Simulation summary

optB88-vdW//rev-vdW-DF2 predicts that an adlayer of PF3 on the Si-terminated (110) surface of Mo5Si3 (slab area 1.01 × 10⁻¹⁴ cm² per cell) (remark: not checked against measurements; at best metastable in rev-vdW-DF2) has a mean adsorption energy per adsorbate (negative if bound) (5.0 per nm²) of -0.79 eV.
HSE06 on r2SCAN geometries gives an O atom (bonded to 1 In, 2 Ga and 1 Zn; to 2 Ga and 1 Zn without the defect; 3.67 Å from the defect) at an O vacancy holding two H (charge 0; as two H on metals; the missing O was bonded to 2 In, 1 Ga and 1 Zn; nearest metals In at 1.6 Å, Ga at 1.8 Å, Zn at 2.7 Å, In at 3.3 Å and Ga at 3.8 Å) in amorphous In-Ga-Zn oxide (In:Ga:Zn = 1:3:2) (remark: such values missed their lab check; a learned potential made the glass; the structure isn't a minimum in HSE06; includes a lasting rearrangement of the glass) a quadrupole coupling C_Q of ¹⁷O of 3.01 MHz.
PW6B95-D3(BJ)//ωB97X-D3(BJ) gives the gas-phase reaction CH3C(O)OH + SiCl(OSiH3)3 → HCl + Si(OSiH3)3(OC(O)(CH3)) (second reactant: a molecular model of a chloride; surface modeled: silica) (remark: not checked against measurements) an activation enthalpy at 298 K (from separated reactants, singlet path) of 59.9 kJ/mol.
DD-RSH-CAM predicts that Ru_i in hafnium oxide (Pca21, No. 29) (remark: a lower state may be missing; less sure for a partly filled d or f shell; a charge may not be stable; this method missed its lab check) has a transition level above valence band (+2/+1) of 4.41 eV, a transition level below conduction band (+2/+1) of 2.69 eV, a transition level above valence band (+1/0) of 4.52 eV and a transition level below conduction band (+1/0) of 2.58 eV.
rev-vdW-DF2 predicts that MoHCp adsorbed on Si-terminated hexagonal MoSi2(10-11) (remark: this method missed its lab check) has a formation energy (against Mo(s), CH4(g) and H2(g)) of 3.81 eV.
PBEsol + Boltzmann transport with a constant mean free path gives InNi2Sc2 (P4/mbm, No. 127) (r2SCAN-relaxed structure) (remark: not checked against measurements) a transverse orbital magnetoresistance Δρ/ρ (averaged over three axes, with field times mean free path at 100 T nm) of 2.8 %, a transverse orbital magnetoresistance Δρ/ρ (averaged over three axes, with field times mean free path at 1000 T nm) of 53 %, a longitudinal orbital magnetoresistance Δρ/ρ (averaged over three axes, with field times mean free path at 100 T nm) of 0.77 % and a longitudinal orbital magnetoresistance Δρ/ρ (averaged over three axes, with field times mean free path at 1000 T nm) of 9.6 %.
PBE0-D3(BJ)/SMD//B3LYP-D4 predicts that the aqueous cleavage of the Si-O bond of Si(OSiH3)F2-OSiH3 (a cluster model of SiO2) by water (helped by NH4⁺) (extra explicit waters: 3, etchant: 1 M, mechanism: associative) (remark: this method missed its lab check) has a Gibbs energy barrier at 25 °C (largest rise from the reactants or any minimum reached first) of 58.3 kJ/mol and a log10 of the Eyring rate per bond in s⁻¹ (25 °C, 1 mol/L of etchant) of 2.6.
DD-RSH-CAM gives H_O in sapphire (alumina) (remark: the carriers may be the host's own; a further charge may be stable; this method missed its lab check) a highest stable charge of 1 e and a lowest stable charge of -1 e.
LAK on r2SCAN geometries predicts that an O atom (bonded to 1 In, 1 Ga and 2 Zn; 2.57 Å from the defect) at interstitial H (charge -1; as H on metal; nearest metals Zn at 1.7 Å, In at 1.8 Å, Ga at 3.0 Å, Zn at 3.0 Å and Ga at 3.5 Å) in amorphous InGaZnO4 (cooled at 270 K/ps) (remark: such values missed their lab check; a learned potential made the glass; usually not the lowest form at this charge) has a quadrupole coupling C_Q of ¹⁷O of -3.04 MHz.
PBEsol gives Rh_6 cluster on the clean TaC(100) surface (non-reacted adsorption configuration) (remark: the same calculation in r2SCAN+rVV10 missed its lab check; a larger cell may hold a lower, longer shape) an energy of the heaped or upright form less the flat-lying form of 0.36 eV.
ωB97M-V//PBE0-D3(BJ) predicts that the gas-phase reaction In(iPr-amd)3 + H2O → In(OH)(iPr-amd)2 + HiPr-amd (iPr-amd: N,N'-diisopropylacetamidinato) (remark: not checked against measurements; the saddle lies below the separated products; the barrier from the reactants' complex may be much higher) has an activation enthalpy at 298 K (one step, from separated reactants) of 3.8 kJ/mol, a Gibbs energy of activation at 298 K and 1 bar (one step, from separated reactants) of 56 kJ/mol, a Gibbs energy of activation at 500 K and 1 bar (one step, from separated reactants) of 91 kJ/mol and a Gibbs energy of activation at 700 K and 1 bar (one step, from separated reactants) of 124 kJ/mol.
r2SCAN+rVV10 gives a bilayer of H-WSTe (Te-W-S from the bottom) on WSe2 sliding from AbA BaB to AbA CbC stacking (registry given bottom first, anions in caps, strained to a shared lattice constant a) (remark: not checked against measurements) a lattice constant of 3.326 Å, a biaxial strain of the WSe2 layer of 0.68 %, a biaxial strain of the H-WSTe (Te-W-S from the bottom) layer of -0.72 %, a magnitude of the electrostatic potential step across a lone H-WSTe layer on this lattice of 1.475 V, a change in the electrostatic potential step (vacuum above minus below) of 21.9 mV and a switchable 2D polarization (half the magnitude of the change in the vertical dipole per area) of 0.097 pC/m.
r2SCAN+rVV10 predicts that an unsupported 8-cation-layer slab model of the (10-10) surface of α-Al2O3 (corundum, R-3c) (indexed on a 4.8 × 4.8 × 13.0 Å cell, 2×1 cell, bare, doped with 1 Y for Al per 123 Å² cell, dopants in the second cation layer) (remark: not checked against measurements) has a mean effective coordination number of Y of 6.8, a mean bond length of Y of 2.360 Å, a mean Bader charge of Y of 2.28 e and a mean change in the bond vectors far from the dopants of 0.03 Å.
HSE06 on r2SCAN geometries predicts that a Zn atom (neighbours O at 1.93, 1.97 and 1.99 Å; nearest metal Zn at 2.85 Å; 1.74 Å from the defect) with the most spin in its sphere at an O vacancy (charge +1; the missing O was bonded to 2 In and 1 Zn; nearest metals Zn at 1.7 Å, In at 2.1 Å, In at 2.1 Å, Zn at 2.9 Å and Zn at 3.2 Å) in amorphous In-Zn oxide (In:Zn = 1:2) (remark: not checked against measurements; a learned potential made the glass; the isotropic part lacks core polarization; this form is never the stable one in HSE06) has an isotropic ⁶⁷Zn hyperfine coupling of 156 MHz, a principal ⁶⁷Zn hyperfine value (smallest in size) of 148 MHz, a principal ⁶⁷Zn hyperfine value (middle in size) of 149 MHz and a principal ⁶⁷Zn hyperfine value (largest in size) of 171 MHz.
HSE06 on r2SCAN geometries gives an H atom (neighbours Ga at 1.98 Å (which has 3 O); nearest O at 2.51 and 2.60 Å; H at 0.843 Å) at an O vacancy holding two H (charge +1; as H2; the missing O was bonded to 3 Ga; nearest metals Ga at 1.8 Å, Ga at 2.2 Å, Ga at 2.3 Å, Ga at 3.3 Å and In at 3.4 Å) in amorphous In-Ga-O with In:Ga = 1:1 (remark: not checked against measurements; a learned potential made the glass; it may ionize in a larger cell; this form is never the stable one in HSE06) an isotropic ¹H hyperfine coupling of 51.9 MHz, a principal ¹H hyperfine value (smallest in size) of 34.2 MHz, a principal ¹H hyperfine value (middle in size) of 36.4 MHz and a principal ¹H hyperfine value (largest in size) of 85.2 MHz.
PBEsol gives the band of the scissor of SiH2 bonded to Si (mixed with the scissor of SiH2 bonded to two Si; one mode per cell) at the reacting site after the step Si2H6(g) → Si2H5* + H* (at the two atoms of one dimer (bare Si and bare Si)) on clean Si(001)-2×1 (2.4 nm² cell) (remark: not checked against measurements; the product may have lower forms) an infrared intensity (per cell, field normal to the surface) of 1.3 km/mol.
ωB97X-D3(BJ) predicts that gaseous Zn(SiMe3)2⁻ (doublet, anion of: bis(trimethylsilyl)zinc) has a Zn-Si distance (center to ligand) of 2.419 Å and a Si-Zn-Si angle of 129 degrees.
r2SCAN-D4//ωB97X-D3(BJ) predicts that the gas-phase dissociation RuCl2(NH2) → RuCl2 + NH2 (remark: not checked against measurements) has a bond dissociation energy at 0 K of 2.28 eV.
optB88-vdW//rev-vdW-DF2 predicts that BO* + * → B* + O* on Ir(211), with * a surface site (remark: the same calculation in rev-vdW-DF2 missed its lab check; the barrier may be too low, as DFT didn't follow the whole path) has an activation barrier from the adsorbed reactant of 1.54 eV.
r2SCAN + transition-state theory with a kT/h prefactor predicts that V_N near the a-Al2O3/a-Si3N4 interface (0.3 Å into the amorphous Si3N4 from interface 1, total charge +2, reaction: H in the N vacancy → the vacancy + H on a nearby anion) (remark: one path at one site in one model; not checked against measurements) has a log10 of the zero-point-corrected forward rate per second (at 125 °C) of -1.3, a log10 of the zero-point-corrected forward rate per second (at 400 °C) of 4.7, a log10 of the zero-point-corrected reverse rate per second (at 125 °C) of -19.8 and a log10 of the zero-point-corrected reverse rate per second (at 400 °C) of -6.2.
r2SCAN+rVV10 predicts that ZrO2:Y,Ti (P21/c monoclinic), Y on 6.25% and Ti on 3.12% of cation sites, compensating vacancies on 1.56% of O sites (zero stress, one Zr29Y2TiO63 special quasirandom structure (SQS)) has an effective coordination number of O of 3.4 and a mean bond length of O of 2.139 Å.
ωB97M-V//ωB97X-D3(BJ) gives the gas-phase abstraction pathway from Nb(CH3)3Cl2 + SiH3 to Nb(CH3)3Cl + SiH3Cl (remark: this method missed its lab check on transition metals' reaction enthalpies) a reaction enthalpy at 298 K of -97.3 kJ/mol, a Gibbs energy of reaction at 100 °C and 1 bar of -109.7 kJ/mol, a Gibbs energy of reaction at 200 °C and 1 bar of -113.6 kJ/mol, a Gibbs energy of reaction at 300 °C and 1 bar of -117.5 kJ/mol and a Gibbs energy of reaction at 400 °C and 1 bar of -121.5 kJ/mol.
r2SCAN gives an O atom (neighbours Ga at 1.85 Å (which has 3 O), In at 2.17 Å (6 O), In at 2.22 Å (6 O); 3.18 Å from the defect) at an O vacancy (charge +1; the missing O was bonded to 2 In, 1 Ga and 1 Zn; nearest metals Ga at 1.8 Å, In at 2.2 Å, In at 2.6 Å, Zn at 2.7 Å and Ga at 3.7 Å) in amorphous mixed oxide of indium, gallium and zinc in the atomic proportions 3:1:2 (remark: not checked against measurements; a learned potential made the glass; it may ionize in a larger cell; this form is never the stable one in HSE06) an isotropic ¹⁷O hyperfine coupling of -45.8 MHz, a principal ¹⁷O hyperfine value (smallest in size) of -35.4 MHz, a principal ¹⁷O hyperfine value (middle in size) of -35.8 MHz and a principal ¹⁷O hyperfine value (largest in size) of -66.2 MHz.
ωB97X-D3(BJ) predicts that gaseous RhCp(CO)(PH3)⁺ (doublet, cation of: carbonyl(cyclopentadienyl)(phosphine)rhodium) has a shortest Rh-C distance (center to ligand) of 1.933 Å, a longest Rh-C distance (center to ligand) of 2.251 Å, a Rh-P distance of 2.297 Å, a C-Rh-Cp angle of 131 degrees, a C-Rh-P angle of 95 degrees and a Cp-Rh-P angle of 129 degrees.
r2SCAN+rVV10//rev-vdW-DF2 gives CH2CH(ads) on HfN(100) with Hf/N termination (remark: the same calculation in rev-vdW-DF2 missed its lab check; the program warned about an electronic state) a formation energy (against CH4(g) and H2(g)) of 2.01 eV.
PBE0-D3(BJ)/SMD//B3LYP-D4 gives the aqueous cleavage of the Si-O bond of SiF2-O in the ring SiF2O(SiH2O)4 (a cluster model of SiO2) by H3PO4 (extra explicit waters: 3, etchant: 1 M, mechanism: associative) (remark: this method missed its lab check; the change with temperature is unreliable) a log10 of the Eyring rate per bond in s⁻¹ (80 °C, 1 mol/L of etchant) of 3.7 and a log10 of the Eyring rate per bond in s⁻¹ (160 °C, 1 mol/L of etchant) of 3.3.
ωB97M-V/SMD//B3LYP-D4 with no outer waters gives the aqueous conversion of [VO2(H3PO4)(H2O)3]⁺ (distorted octahedral, singlet, ligand bound by 1 phosphoryl O, protonated at phosphoryl O ×3) to [VO(H2PO4)(OH)(H2O)3]⁺ (octahedral, singlet, ligand bound by 1 phosphoryl O, protonated at phosphoryl O ×2) (balanced by liquid water; ligand, in any protonation state: phosphate) (remark: not checked against measurements) a standard Gibbs energy change at 25 °C of 4.7 kJ/mol.
rev-vdW-DF2 with HSE06 band edges predicts that H_i in alpha-arsenic telluride (C2/m, No. 12) (Δμi = 0 for all elements, relative to the elemental phases) (remark: a lower state may be missing; not checked against measurements) has a formation energy with Fermi level in mid gap of 0.79 eV and a most stable charge with Fermi level in mid gap of 1 e.
PBE0-D3(BJ) predicts that the gas-phase reaction BMe2(NHtBu) → BMe2(NH2) + Me2C=CH2 (remark: not checked against measurements) has an activation enthalpy at 298 K (one step) of 323.4 kJ/mol and an activation entropy at 298 K and 1 bar (one step) of 14 J/(mol K).
HSE06 (partly with r2SCAN force constants) + T-matrix and Boltzmann transport predicts that Co_Ga in alpha-gallium nitride (q = -1, 3 unpaired e⁻, directional avg., excl. free-carrier scattering) (remark: the same calculation in r2SCAN missed its lab check on dopants that give free carriers; the defect's scattering is probably a little low; leaves out scattering by the defect's spin or reorientation) has a lattice thermal conductivity at 300 K (1e17 defects/cm³) of 239 W/(m K), a lattice thermal conductivity at 300 K (1e18 defects/cm³) of 238 W/(m K), a lattice thermal conductivity at 300 K (1e19 defects/cm³) of 233 W/(m K), a lattice thermal conductivity at 300 K (1e20 defects/cm³) of 197 W/(m K) and a lattice thermal conductivity at 300 K (1e21 defects/cm³) of 105 W/(m K).
rev-vdW-DF2//r2SCAN+rVV10 gives the reaction [C2H5O]* + Hf(MeCp)2Me(OMe) → Me* + [C2H5O]Hf(MeCp)2(OMe) (Hf(MeCp)2Me(OMe) = methoxo(methyl)bis(methylcyclopentadienyl)hafnium) at a full inhibitor layer of ethanol (bound by EtOH → C2H5O* + ½ H2; 4.7 per nm²) on bare Cu(111) (1.48 nm² cell) (remark: not checked against measurements; an unconfirmed saddle) a transition-state energy (relative to the separated reactants) of 0.86 eV and an activation barrier (from the adsorbed state) of 1.40 eV.
r2SCAN predicts that Cl_Si in cobalt monosilicide (P213, No. 198) (remark: not checked against measurements) has a formation energy relative to that of Cl's most stable site (extreme Co-rich limit, where a native defect costs no energy) of 0.00 eV, a formation energy relative to that of Cl's most stable site (extreme Si-rich limit, where a native defect costs no energy) of 0.00 eV and a formation energy relative to that of Cl's most stable site (chemical potentials midway between their two extremes) of 0.00 eV.